Simulation summary

Formula	Symmetry	Theory	Highest polar longitudinal frequency [cm-1]
BiMnS2Br	C2/m	r2SCAN and PBEsol+U	311
lead zirconium titanium oxide Pb3Zr2TiO9	P3m1	r2SCAN meta-GGA	794
graftonite-type manganese(II) phosphate	-	r2SCAN+U and HSE06	1141
corundum-type Co4Nb2O9	-	r2SCAN+U and HSE06	769